* PdF2-type zinc fluoride: DFT-HSE06 HSE06 maximum zone-center phonon frequency without the non-analytical term correction 439 cm-1, IR intensity of the strongest mode (HSE06) 403 km/mol per formula unit, HSE06 total integrated infrared absorption intensity per unit volume 21.60 km/mol per Å³, HSE06-calculated ratio of the strongest infrared line's strength to the summed strength of all lines 58 %, frequency ω of the mode with the highest IR intensity at the HSE06 level 273 cm-1; vs expt.: ZnF2 (rutile, P42/mnm): highest zone-centre phonon 522 cm⁻¹ (single crystal, B2g mode)
* LiZn2AlS4 (I-4), bands: hse06, direction: fastest, kelvin: 300, field: 100, length: 50, height: 0.15: ensemble Monte Carlo (on r2SCAN's valleys corrected by HSE06, with an input set by hand) (remark: with an input chosen by hand) electron peak velocity v_peak 1.16 10⁷ cm/s, applied field needed to bring electrons to 90% of their highest drift velocity 61 kV/cm, electron velocity roll-off from the peak field Ep to 2E_p 11 %, electron drift velocity vd at E = 100 kV/cm 1.15 10⁷ cm/s, average electron energy at 100 kV/cm 0.133 eV, electron ⟨v⟩ over the first 50 nm travelled at F = 100 kV/cm 1.24 10⁷ cm/s
* CsAgIn2Te4 (C2/c), temperature: 300: r2SCAN+rVV10 κL along the highest-κ direction at room temperature (r2SCAN, BTE) 0.41 W m-1 K-1, isotope-pure κph at room temperature, averaged over directions (BTE, r2SCAN) 0.34 W m-1 K-1, four-phonon (4ph) share of scattering among the phonons responsible for heat transport at room temperature from the Peierls–Boltzmann equation in r2SCAN 24.7 %, mean free path above which phonons carry half of the heat at room temperature (Boltzmann transport, r²SCAN) 14.4 nm, phononic thermal conductivity κph parallel to the crystallographic a axis at room temperature from the BTE at the r2SCAN level 0.41 W m-1 K-1, κ_lat,b (300 K, BTE, r2SCAN) 0.37 W m-1 K-1
* Cu7S3Cl4 (Cm): DFT-r2SCAN total magnetic moment per atom 0.00 Bohr magnetons per atom
* Mn3Li3Ge2 (P-4m2), double counting: fixed, bands: r2scan, kelvin: 600: r2SCAN+DMFT at 600 K with a fixed double counting, paramagnetic, with an assumed rate for phonons DMFT resistivity at 600 K 399 μΩ-cm, Seebeck coefficient S of the paramagnetic phase at T = 600 K from DMFT -21 uV/K
* (001) Nb2S surface (P4/nmm): r2SCAN+rVV10 work function φ 4.17 eV
* Bi28Sn11Sr28K4 (P23): r2SCAN+rVV10 enthalpy of formation -0.78 eV atom⁻¹
* AlSbO4 (Cmm2), gap: G0W0, wavelength: 589, thickness: 500: G₀W₀@r2SCAN calculated G0W0 band gap used for the scissor correction of the spectrum 2.34 eV, calculated Eg (G0W0) 2.34 eV
* Li2MgSc4Si8O24 (C2/m): DFT-r2SCAN total magnetic moment per atom 0.00 Bohr magnetons per atom
* Cd3HgSb3As2P3 (P21), temperature: 300: Boltzmann equation in PET-MAD, on a structure that the potential relaxed and DFT didn't isotropic average of the lattice thermal conductivity κl at room temperature from MLP-based BTE calculations 0.99 W m-1 K-1, largest eigenvalue of the κl tensor at room temperature (MLIP + BTE) 1.09 W m-1 K-1, lowest principal lattice thermal conductivity (LTC) at room temperature from a phonon BTE calculation with a machine learning potential (MLP) 0.88 W m-1 K-1, ratio of κL along the most conductive direction to that along the least conductive at room temperature (Boltzmann transport, ML interatomic potential) 1.23, isotropic average of κl at room temperature in the absence of isotopic disorder (MLFF-based Boltzmann transport calculation) 0.99 W m-1 K-1, average fractional linewidth Γ/ω at room temperature from the phonon BTE with an ML potential 2.20 %
* CaSn4Te5 (Imm2): r2SCAN+rVV10 shear modulus of elasticity 27 GPa, modulus of elasticity in tension 66 GPa
* NaSrMgGaSe4 (I-4): DFT-r2SCAN enthalpy of formation -1.42 eV atom⁻¹